First-principles data

Calculations on As3Ru4S4Sb in P1 with AK13 (remark: doubtful) yield a CBM effective mass of 1.89 mₑ. Calculations on BiInSb2Se6 in Cm with HSE06+D3 yield a CBM effective mass of 0.23 mₑ. Calculations on strontium metaniobate in Pbam with r²SCAN yield a CBM effective mass of 0.76 mₑ. Calculations on BrCdCl3Na2 in Amm2 with GGA-PBEsol yield a CBM effective mass of 0.40 mₑ. With r²SCAN+SOC, we obtain for AgBr4HgLi in I-4 a CBM effective mass of 0.36 mₑ. Calculations on CdMgSe2 in P-4m2 with vdW-DF3-opt1 yield a CBM effective mass of 0.13 mₑ. With r²SCAN, we obtain for Cs3Gd4RbSe8 in R-3m a CBM effective mass of 0.49 mₑ. With r²SCAN+rVV10, we obtain for lead(II) oxide in P63mc a CBM effective mass of 0.53 mₑ.